rhombohedral ordered Cd0.2Zn0.8S (space group R3m, rhombohedral), +2.4% biaxial strain in the (10-10) plane | GGA-PBE | atomic volume 21.5 A^3/atom